Q: What does Stillinger-Weber (force field) give for Cd4Hg2SSe5 (P3m1, No. 156) (-1% uniaxial deformation along [0001])?
A: The energy relative to the unstrained structure is 0.670 meV atom⁻¹ and the uniaxial stress σ (positive in tension) is -0.796 GPa.

Q: What does PBE+D3(BJ) give for WMoS3Te (P3m1) (+3% biaxial strain in the (0001) plane)?
A: The energy relative to the unstrained structure is 25.04 meV atom⁻¹ and the mean in-plane stress σ∥ (positive = tensile) is 6.880 GPa.

Q: What does PBE+D3(BJ)-ATM give for zinc-blende gallium(III) nitride (biaxial ε∥ = +1.2%, (001) plane)?
A: The energy relative to the unstrained structure is 2.530 meV atom⁻¹ and the mean in-plane stress σ∥ (positive = tensile) is 2.890 GPa.

Task: estimate the SevenNet-l3i5 (machine-learned potential) result for LiAgCl2 (R-3m, No. 166) (+0.8% uniaxial deformation along [1-100]).
Answer: energy relative to the unstrained structure 0.114 meV atom⁻¹ and uniaxial stress σ (positive in tension) 0.229 GPa

Task: estimate the PET-MAD-S 1.6 (machine-learned potential) result for t-hafnia (biaxial ε∥ = -1.2%, (100) plane).
Answer: energy relative to the unstrained structure 3.047 meV atom⁻¹ and mean in-plane stress σ∥ (positive = tensile) -3.859 GPa

Q: What does rev-vdW-DF2 give for h-boron nitride (P63/mmc, No. 194) (-1% uniaxial deformation along [1-100])?
A: The energy relative to the unstrained structure is 2.442 meV atom⁻¹ and the uniaxial stress σ (positive in tension) is -8.528 GPa.

Task: estimate the Stillinger-Weber (force field) result for a 2D sheet of WSSe (biaxial strain ε∥ = -1.6%).
Answer: energy relative to the unstrained structure 7.427 meV atom⁻¹ and avg. in-plane σ2D (tension > 0) -2.589 N/m

Task: estimate the PBE+D3 result for Al4Sb3As (Amm2, No. 38) (biaxial ε∥ = +0.8%, (001) plane).
Answer: energy relative to the unstrained structure 0.980 meV atom⁻¹ and mean in-plane stress σ∥ (positive = tensile) 0.680 GPa

Q: What does non-SCC DFTB (tight binding) give for α-quartz silicon dioxide (biaxial ε∥ = -1.5%, (0001) plane)?
A: The energy relative to the unstrained structure is 1.360 meV atom⁻¹ and the mean in-plane stress σ∥ (positive = tensile) is -1.215 GPa.

Q: What does PET-MAD-S 1.6 (machine-learned potential) give for orthorhombic zinc germanium nitride (biaxial ε∥ = +0.5%, (001) plane)?
A: The energy relative to the unstrained structure is 0.709 meV atom⁻¹ and the mean in-plane stress σ∥ (positive = tensile) is 1.984 GPa.

Q: What does PET-OMAD-S (machine-learned potential) give for Ga4SbAs2P (P-42m, No. 111) (under biaxial strain of +3% in the (001) plane, other dimensions fixed)?
A: The energy relative to the unstrained structure is 17.20 meV atom⁻¹ and the mean in-plane stress σ∥ (positive = tensile) is 3.694 GPa.

Task: estimate the PET-OMAD-S+D3(BJ) (machine-learned potential) result for In9Ga3Se6TeS5 (P31m) (-3% biaxial strain in the (0001) plane, other dimensions held).
Answer: energy relative to the unstrained structure 15.61 meV atom⁻¹ and mean in-plane stress σ∥ (positive = tensile) -3.485 GPa

Q: What does EAM (force field) give for PtAgCuAl (Pmmm, No. 47) (+0.5% uniaxial deformation along [010]) (remark: doubtful: it relaxed to a cell whose proportions differ from the given one's by over 8%)?
A: The energy relative to the unstrained structure is 0.108 meV atom⁻¹ and the uniaxial stress σ (positive in tension) is 0.467 GPa.

Q: What does MACE-MPA-0 (machine-learned potential) give for Ga4SnO8 (C2/m, No. 12) (biaxial ε∥ = +3%, (100) plane)?
A: The energy relative to the unstrained structure is 17.88 meV atom⁻¹ and the mean in-plane stress σ∥ (positive = tensile) is 7.780 GPa.

Task: estimate the r2SCAN meta-GGA result for half-Heusler TiPtGe (F-43m, No. 216) (biaxial ε∥ = +1%, (111) plane).
Answer: energy relative to the unstrained structure 3.357 meV atom⁻¹ and mean in-plane stress σ∥ (positive = tensile) 3.032 GPa

Task: estimate the SevenNet-l3i5 (machine-learned potential) result for GdCo3B2 (P6/mmm) (+3% uniaxial strain along [0001]).
Answer: energy relative to the unstrained structure 3.622 meV atom⁻¹ and uniaxial stress σ (positive in tension) 3.674 GPa